Task: estimate the PET-OMat-S (machine-learned potential) result for Mg₆AuSb (space group Amm2).
Answer: lowest zone-centre optic mode frequency (negative when imaginary) 41.65 cm⁻¹

Task: estimate the r2SCAN meta-GGA result for WMo₂Si₆ (space group C222).
Answer: lowest zone-centre optic mode frequency (negative when imaginary) 176.2 cm⁻¹

Q: What does PET-OMat-S (machine-learned potential) give for delafossite CuAlO2 (space group R-3m)?
A: The lowest zone-centre optic mode frequency (negative when imaginary) is 146.2 cm⁻¹.

Q: What does PET-MAD-S 1.6 (machine-learned potential) give for Ge3Hf3N8 (space group Pm)?
A: The lowest zone-centre optic mode frequency (negative when imaginary) is 48.80 cm⁻¹.

Task: estimate the DFT (PBEsol) result for Hg₃STe₂ (space group P3m1) ([0001] axis strained uniaxially by +1.5%).
Answer: lowest zone-centre optic mode frequency (negative when imaginary) 19.41 cm⁻¹

Q: What does DFT (PBEsol) give for Al₃As₂Sb (space group I4̄m2)?
A: The lowest zone-centre optic mode frequency (negative when imaginary) is 67.60 cm⁻¹.

Task: estimate the DFT-LDA result for AlBNP (space group P3m1) (-2% (0001) biaxial strain).
Answer: lowest zone-centre optic mode frequency (negative when imaginary) 186.4 cm⁻¹

Task: estimate the r2SCAN+SOC result for tetragonal hafnium oxide.
Answer: lowest zone-centre optic mode frequency (negative when imaginary) 57.45 cm⁻¹

Task: estimate the DFT (PBE) result for anti-NiAs-type niobium nitride (+1% biaxial strain parallel to (0001), zero out-of-plane strain).
Answer: lowest zone-centre optic mode frequency (negative when imaginary) 158.8 cm⁻¹

Q: What does vdW-DF-C09 give for V2CN (space group P4/mmm)?
A: The lowest zone-centre optic mode frequency (negative when imaginary) is 199.5 cm⁻¹.

Q: What does r2SCAN meta-GGA give for wurtzite gallium arsenide (space group P6₃mc)?
A: The lowest zone-centre optic mode frequency (negative when imaginary) is 60.29 cm⁻¹.

Task: estimate the r2SCAN meta-GGA result for CuMg (space group Pm-3m) (+1.5% shear strain between [001] and [110]).
Answer: lowest zone-centre optic mode frequency (negative when imaginary) 233.3 cm⁻¹

Task: estimate the MACE-MPA-0 (machine-learned potential) result for ZrSi₂GeO₈ (space group P1̄).
Answer: lowest zone-centre optic mode frequency (negative when imaginary) 79.43 cm⁻¹

Q: What does DFT (PBEsol) give for Pb₃S₂Se (space group P3̄m1)?
A: The lowest zone-centre optic mode frequency (negative when imaginary) is 46.51 cm⁻¹.

Task: estimate the PET-MAD-S 1.6+D3(BJ) (machine-learned potential) result for zinc silicon nitride (space group R3m) (-0.8% (0001) biaxial strain).
Answer: lowest zone-centre optic mode frequency (negative when imaginary) 179.2 cm⁻¹

Q: What does DFT-LDA give for MoSeTe (space group P6̄m2) (+2% (0001) biaxial strain)?
A: The lowest zone-centre optic mode frequency (negative when imaginary) is 30.80 cm⁻¹.

Q: What does DFT (PBEsol) give for chromium diphosphide (space group P6/mmm) (remark: not the ground state)?
A: The lowest zone-centre optic mode frequency (negative when imaginary) is -189.3 cm⁻¹.

Q: What does rVV10 give for ReLi₂Cl₆ (space group R3̄) (remark: not the ground state)?
A: The lowest zone-centre optic mode frequency (negative when imaginary) is 82.46 cm⁻¹.

Task: estimate the DFT (PBEsol) result for ThBi₂ (space group P4/nmm) (1 GPa).
Answer: lowest zone-centre optic mode frequency (negative when imaginary) 41.00 cm⁻¹

Task: estimate the DFT (PBEsol) result for a two-dimensional crystal of tin monoxide (isotropic in-plane strain of -1.6%).
Answer: lowest zone-centre optic mode frequency (negative when imaginary) 91.27 cm⁻¹

Task: estimate the DFT (PBEsol) result for sulfur (space group P3₁21).
Answer: lowest zone-centre optic mode frequency (negative when imaginary) 110.6 cm⁻¹

Task: estimate the r2SCAN meta-GGA result for InGa5As6 (space group P3m1) (-3% uniaxial strain along [0001], other dimensions held).
Answer: lowest zone-centre optic mode frequency (negative when imaginary) 34.00 cm⁻¹

Task: estimate the DFT-LDA result for In₂AsSb (space group P3m1).
Answer: lowest zone-centre optic mode frequency (negative when imaginary) 33.34 cm⁻¹

Task: estimate the PET-OMAD-S (machine-learned potential) result for MgBi (space group P-6m2) (+1% biaxial strain in the (0001) plane).
Answer: lowest zone-centre optic mode frequency (negative when imaginary) 124.0 cm⁻¹